crystal & symmetry & theory & volume per atom [Å³/atom] \\
\hline
NaRh$_{2}$GeAs & I4mm, No. 107 & r2SCAN & 18 \\
RbCoTc$_{2}$O$_{8}$ & P-3, No. 147 & r2SCAN+U & 16 \\